gas-phase ion-pair formation e⁻ + GeH3Et → GeH3⁻ + C2H5⁺ + e⁻; B2GP-PLYP-D3(BJ)//ωB97X-D3(BJ) (remark: not checked against measurements); thermodynamic threshold energy at 0 K: 9.71 eV
the gas-phase dissociative ionization e⁻ + AlH2(NHMe) → AlH2 + NHMe⁺ (rearranged) + 2 e⁻; CCSD(T)//ωB97X-D3(BJ) (remark: not checked against measurements); thermodynamic threshold energy at 0 K: 10.33 eV
gas-phase dissociative ionization e⁻ + Zr(NCO)(OMe)3 → Zr(OMe)3⁺ + NCO + 2 e⁻; B2GP-PLYP-D3(BJ)//ωB97X-D3(BJ) (remark: not checked against measurements); thermodynamic threshold energy at 0 K: 11.23 eV
electron-attachment-induced fragmentation of vapor-phase SiOF into SiF⁻ and neutral O; CCSD(T)//ωB97X-D3(BJ) (remark: not checked against measurements); thermodynamic threshold energy at 0 K: 4.79 eV
the gas-phase dissociative electron attachment e⁻ + HOI → OH⁻ + I; r2SCAN-D4//ωB97X-D3(BJ) (remark: not checked against measurements); thermodynamic threshold energy at 0 K: 0.32 eV
gas-phase dissociative ionization e⁻ + TaCl5(NCMe) → TaCl5 + MeCN⁺ + 2 e⁻, NCMe: acetonitrile; PBE0-D3(BJ)//ωB97X-D3(BJ) (remark: not checked against measurements); thermodynamic threshold energy at 0 K: 12.64 eV
gas-phase dissociative electron attachment e⁻ + Zn(OH)(hfac) → Zn(OH) + hfac⁻, hfac: hexafluoroacetylacetonato; r2SCAN-D4//ωB97X-D3(BJ) (remark: not checked against measurements); thermodynamic threshold energy at 0 K: 0.18 eV
electron-attachment-induced fragmentation of vapor-phase SiHFCl into SiHF⁻ and neutral Cl; ωB97M-V//ωB97X-D3(BJ) (remark: not checked against measurements); thermodynamic threshold energy at 0 K: 2.65 eV
gas-phase ion-pair dissociation e⁻ + TeF₄ → TeF₃⁺ + F⁻ + e⁻; B2GP-PLYP-D3(BJ)//ωB97X-D3(BJ) (remark: not checked against measurements); thermodynamic threshold energy at 0 K: 9.42 eV
gas-phase ion-pair formation e⁻ + SiMe3(OCH2CF3) → SiMe2(OCH2CF3)⁺ (rearranged) + CH3⁻ + e⁻; r2SCAN-D4//ωB97X-D3(BJ) (remark: not checked against measurements); thermodynamic threshold energy at 0 K: 9.80 eV
gas-phase dissociative electron attachment e⁻ + SnF4(NCMe) → SnF3(NCMe) + F⁻, NCMe: acetonitrile; ωB97M-V//ωB97X-D3(BJ) (remark: not checked against measurements); thermodynamic threshold energy at 0 K: 1.42 eV
the gas-phase dissociative electron attachment e⁻ + EtCpH → C5H5 (SMILES [C]1=CC=CC1) + C2H5⁻, parent molecule: 1-ethylcyclopentadiene; ωB97M-V//ωB97X-D3(BJ) (remark: not checked against measurements); thermodynamic threshold energy at 0 K: 4.80 eV
gas-phase ion-pair formation e⁻ + Te(OH)(OiPr) → Te(OH)⁻ + OiPr⁺ (rearranged) + e⁻; B2GP-PLYP-D3(BJ)//ωB97X-D3(BJ) (remark: not checked against measurements); thermodynamic threshold energy at 0 K: 6.34 eV
gas-phase dissociative ionization e⁻ + GeMe3(dmae) → GeMe3 + dmae⁺ (rearranged) + 2 e⁻, dmae: 2-dimethylaminoethoxo; ωB97M-V//ωB97X-D3(BJ) (remark: not checked against measurements); thermodynamic threshold energy at 0 K: 8.86 eV
gas-phase dissociative electron attachment e⁻ + MoCl3(OMe) → MoCl3⁻ + OCH3; CCSD(T)//ωB97X-D3(BJ) (remark: not checked against measurements); thermodynamic threshold energy at 0 K: 0.87 eV
dissociative electron attachment to gas-phase MoF₂(OH) producing MoF₂⁻ and OH; B2GP-PLYP-D3(BJ)//ωB97X-D3(BJ) (remark: not checked against measurements; a ground state's spin is unsure); thermodynamic threshold energy at 0 K: 3.09 eV